[DFT-r2SCAN] Pd9B in P-31m (remark: the magnetic order is undecided): net spin moment = 0.07 μB/atom
[r²SCAN+D4] INbO2 in P2_1/m: crystallographic density Dx = 5.34 g cm⁻³, ΔE vs. competing phases = -18 meV atom⁻¹